Formula	Symmetry	Case	Theory	Remark	Result
2H-NbS₂	-	point defect Ge_{S}, substituted fraction x = 1/16	r2SCAN+rVV10	-	substitutional energy 2.28 eV
Cd₃Hg₃S₅Te	P3m1	point defect Ga_{Hg} (site 3 of 3), substituted fraction x = 1/9	DFT-LDA	doubtful	net μ_spin per cell 0.000 Bohr magnetons; largest on-site spin moment 0.000 Bohr magnetons
ordered Ge₀.₁₂₅Si₀.₈₇₅	P2/c	point defect As_{Ge}, substituted fraction x = 1/4	MACE-MPA-0 (machine-learned potential)	-	substitutional energy 0.18 eV
ordered Sr₀.₅Ca₀.₅Ru₂Ga₅	C2/m	-	r2SCAN+D3(BJ)-ATM	-	N(E) within ~0.4 eV of E_F 0.465 states/eV per atom
Ge₄Pd₅Pt₄(101) slab	I4/m	t_film = 3.7 Å	HSE	doubtful: it includes the strain energy of another functional's geometry	γ_surf 1.41 J m-2
AlFe₄W	F-43m	point defect Sn_{Al}, substituted fraction x = 1/4	r²SCAN	-	length of lattice vector a 6.759 Å; average nearest-neighbor distance at the 16-coordinate dopant site 2.869 Å; relative change in volume per atom 1.973 %
GeHgTe₄Zn	C2	-	r²SCAN	-	mixing energy relative to Hg₂GeTe₄ and Zn₂GeTe₄ in the I-4 structure 13.52 meV/atom
C₂Ge₂Nb₃Ti	P3m1	point defect Zr_{Ti}, substituted fraction x = 1/4	r²SCAN	-	substitutional energy 0.02 eV